YSc4AlN6 (space group Pm), neutral N vacancy (next to 6 Sc), 24-atom cell, from the pure elements; GGA-PBEsol (remark: doubtful: it relaxed to a cell whose proportions differ from the given one's by over 8%); defect formation energy: 3.8 eV
tetragonal Zn3Cu4Mg (space group P4/mmm, tetragonal), V_Zn[0] (site 3 of 3), 32-atom supercell, elemental reference states; HSE (remark: doubtful: it includes the strain energy of another functional's geometry); defect formation energy: 1.2 eV